Simulation summary

Within r²SCAN+SOC, Zn4Cu [I4/mmm] is found to have an average DOS within approximately ±0.2 eV of the Fermi level of 0.254 states/eV per atom.